When AsVSe4 (P-6m2) (on the lattice of SbVSe4) is calculated with PBE+D3(BJ), the net magnetization is 0.16 μ_B/atom.
We ran DFT-PBEsol on TbAs (Fm-3m) and found that its net magnetization is 2.99 μ_B/atom.
We ran DFT (r2SCAN) on Sr6Co3NiO12 (P1) and found that its net magnetization is 0.32 μ_B/atom.
When MnGa₂GeO₆ (P-6m2) is calculated with DFT-PBE, the net magnetization is 0.44 μ_B/atom.
We ran DFT-PBEsol on CaMn2PAs (P3m1) (at 4 GPa) and found that its net magnetization is 0.03 μ_B/atom.
When TaCo₂ (I4/mmm) (under an applied pressure of 9 GPa) is calculated with DFT (r2SCAN), the net magnetization is 0.95 μ_B/atom.
We ran DFT-PBEsol on CuFe5Pt2 (Cmmm) and found that its net magnetization is 1.83 μ_B/atom.
We ran PBE+U on Ba₃IrMn₂O₉ (R-3m) and found that its net magnetization is 0.53 μ_B/atom.